First-principles data

We ran HSE06 ΔSCF on r2SCAN+rVV10 geometries on a Cl atom (bonded to 2 In of the surface) of reacted SiMe3Cl (split into C3H9Si (on O) and Cl (on In)) on clean (111) facet of bixbyite-structured In<sub>2</sub>O<sub>3</sub> (coverage = 0.56/nm2) (remark: not checked against measurements; other products may be lower) and found that its Cl 2p3/2 binding energy shift relative to Cl bonded to Si in gas-phase trimethylchlorosilane is -1.81 eV. When NH<sub>3</sub>* → NH<sub>2</sub>* + H* on Ir(211) is calculated with harmonic transition-state theory on r2SCAN+rVV10//rev-vdW-DF2 (remark: the same calculation in rev-vdW-DF2 missed its lab check on barriers), the log10(k<sub>f</sub>/s⁻¹) at 200 °C is 4.5, the log10(k<sub>f</sub>/s⁻¹) at 300 °C is 5.9, the log10(k<sub>f</sub>/s⁻¹) at 400 °C is 6.9, the log10 of the site-normalized backward rate constant in s⁻¹ at unit coverages, 300 °C is -0.7 and the log10 of the reactive uptake coefficient per gas-surface collision at T = 300 °C is 0.0. When gaseous Al(CF3) (name: (trifluoromethyl)aluminium) is calculated with PBE0-D3(BJ)//ωB97X-D3(BJ) (remark: not checked against measurements), the VEA is 0.70 eV, the adiabatic electron affinity is 0.77 eV and the vertical detachment energy (VDE) of the anion is 0.83 eV. We ran PBE0-D3(BJ)//ωB97X-D3(BJ) on e + InH(OH) → OH + InH+ + 2e (dissociative ionization, gas phase) (remark: not checked against measurements) and found that its thermochemical threshold at 0 K is 10.32 eV.